* Sn3In3Au4Sb2 [Cm], neutral tin-on-gold antisite (SnAu) (next to 5 In and 3 Sb), supercell size: 36 atoms, reference: pure elements: DFT-PBEsol formation energy E_f 1.12 eV
* fcc Au, indium on a lattice site (InAu), 1 out of 27: DFT-PBEsol (remark: doubtful) substitutional energy -0.79 eV
* NaHClBr [Cm]: DFT-HSE06 average volume per atom 27.6 A^3/atom
* LiCs2PO4 [Cmc21]: DFT-HSE06 calculated widest band gap in the vicinity of the Fermi level 6.296 eV, calculated energy gap between occupied and unoccupied states 6.296 eV